Computed values

formula; system; functional; remark; smallest-magnitude principal value of the ¹⁹³Ir hyperfine tensor [MHz]; intermediate-magnitude principal value of the ¹⁹³Ir hyperfine tensor [MHz]; largest-magnitude principal component of the Ir-193 HFC tensor [MHz]
antiferrodistortive SrTiO₃; Ir_{Ti}, charge +1, spin 1, about C1 symmetry, nucleus: Ir with 6 O at 1.88 to 1.98 Å, part of the defect and with the most spin; HSE06; "transition-metal guests' couplings missed their lab check; much of the isotropic part may be the PAW potential's error; the PAW potential made test molecules' isotropic parts too large; some of the distortion may be the host's own; the orbital term is left out, and may be large; the isotropic part lacks core polarization; in a test radical the isotropic part was over 25% off the all-electron value"; -56.6; -87.8; -87.9